## amorphous InGaZnO4 with a low mass density of 4.75 g cm⁻³, O atom (neighbours Ga at 1.83 Å (which has 3 O), Zn at 1.99 Å (3 O), In at 2.13 Å (5 O); 2.75 Å from the defect) at an O vacancy holding one H (charge -1; as H on metal; the missing O was bonded to 1 In, 2 Ga and 1 Zn; nearest metals Ga at 1.9 Å, Ga at 2.2 Å, In at 2.3 Å, Ga at 2.9 Å and Zn at 3.0 Å)
HSE06 on r2SCAN geometries results
remark: such values missed their lab check; a learned potential made the glass; metals trap two of the electrons, and in HSE06 such forms are almost never as stable as charge +1
NQCC C_Q for ¹⁷O: 4.59 MHz
EFG asymmetry parameter η: 0.20

## dehydrated a-SiO2 (1.4 free OH nm⁻², strained and exposed Si), reaction GeH4 → GeH3* + H* (with the H going to the surface's O, opening one of the surface's Si-O bonds), 1.45 nm² cell, gas at 10 Pa
transition-state theory on ωB97M-V//r2SCAN+rVV10 results
remark: r2SCAN+rVV10 missed its lab check on sticking probabilities; one patch of a glass that a learned potential made; the slab has a lower form
Arrhenius activation energy of the reaction from the adsorbed state at 250 °C: 1.50 eV
base-10 logarithm of the unimolecular rate constant from the adsorbed state in s⁻¹ at 250 °C: -2.5
log10 kr (reverse reaction, kr in s⁻¹) at 250 °C: -7.8
lg of the reactive collision probability at the surface at 250 °C: -14.2

## [Hf(OH)4(H2O)2](aq) + C5H8O2 ⇌ [Hf(C5H7O2)(OH)3(H2O)](aq) + 2 H2O, ligand, in any protonation state: acetylacetonate
ωB97M-V/SMD//B3LYP-D4 with 12 explicit outer waters results
remark: not checked against measurements, and ωB97M-V/SMD's mean absolute error on binding constants is 1.8 log units
log10 equilibrium constant (25 °C): 7.2
standard Gibbs energy of reaction (ΔrG°) at 25 °C: -41.0 kJ mol⁻¹

## β-Si3N4, substitutional Zn on the Si site (Zn_Si), in its lowest form at each charge
DD-r2SCAN results
remark: the supercell may bias an open shell's anisotropy; not checked against measurements
lowest principal value of the elastic dipole tensor for q = -1, EF = E_VBM (positive = expansive): 11.5 eV
P2 (principal elastic dipole components ordered P1 ≤ P2 ≤ P3, positive = expansive), q = -1, EF = E_VBM: 14.1 eV
largest eigenvalue of the defect force-dipole tensor at charge -1, with the Fermi level at the valence band edge (positive when the defect expands the lattice): 19.2 eV

## surface reaction AlI(ads) + H(ads) → Al(ads) + HI(ads) on Al/Sc-terminated Al3Sc(111)
r2SCAN+rVV10//rev-vdW-DF2 results
remark: the same calculation in rev-vdW-DF2 missed its lab check; only an estimate, as no saddle converged
activation energy Ea (reference: reactants adsorbed separately): 2.52 eV

## fluorinated alpha-Al2O3(0001), 15.3 F/nm², reaction Al* + 3 F* + 2 SiI4(g) → Al vacancy + AlFI2(g) + 2 SiFI3(g) at a top Al atom (originally bonded to 3 O and 3 F), 1.37 nm² cell
rev-vdW-DF2//r2SCAN+rVV10 results
remark: r2SCAN+rVV10 missed its lab check on which materials etch
ΔE_overall per atom removed: 3.69 eV

## (010) 180° domain wall in orthorhombic Pca21 Zr0.944Ti0.056O2, with the tetragonal pattern kept and the polar layers in register, one random arrangement of 216 sites
r2SCAN on r2SCAN+rVV10 geometries results
remark: not checked against measurements; the walls aren't all flat
EDW: 222 mJ/m²

## O vacancy with added N near the amorphous Al2O3/amorphous InGaZnO4 interface, 2.5 Å into the amorphous InGaZnO4 from interface 2
HSE06 results
remark: one site in one model; a nearby site is lower; a lower state of another sort isn't counted; a lower structure may be missing; includes a wider rearrangement of the stack; an unsure charge correction; not checked against measurements
DFT reaction energy of passivation against N2 molecules, EF at mid-gap in amorphous InGaZnO4 (negative values exothermic): 0.64 eV
ΔE of the reaction defect + NH3 → passivated defect + 3/2 H2 at EF = midgap of amorphous InGaZnO4 (ΔE < 0 exothermic): 1.75 eV